Simulation summary

At the r²SCAN+rVV10 level, the etch step (*Si)GeBr3 + HBr(g) → *SiH + GeBr4(g) (HBr breaking the last Ge-Si back bond) on Si(111), with one H on each top Si atom (1.15 nm² cell) shows a length of the new Si-H bond in the product of 1.49 Å.